Simulation summary

the aqueous cleavage of the Si-O bond of SiF3-OSiH3 (a cluster model of SiO2) by F⁻, 4 further explicit waters, etchant at 1 mol/L, associative path by DLPNO-CCSD(T)/CBS//B3LYP-D4 plus ωB97M-V/SMD solvation (remark: this method missed its lab check; no saddle was found, so a constrained structure stands in for it) => Gibbs free energy of the first transition state (Si-F bond formation) relative to the separated reactants at 25 °C 27.8 kJ/mol
H₂O₂(aq) oxidation of the Si–C bond of the SiC or SiCO cluster model SiF₃–CH₂SiH₃, stepwise oxidation mechanism, 3 additional explicit waters, etchant concentration 1 mol/L by DLPNO-CCSD(T)/CBS//B3LYP-D4 plus ωB97M-V/SMD solvation (remark: this method missed its lab check; in ωB97M-V/SMD it lies below a neighboring minimum, so is no barrier from that side) => G_rel of the Si–O bond-forming, H-transfer transition state TS1 (25 °C, zero at separated reactants) 58.0 kJ/mol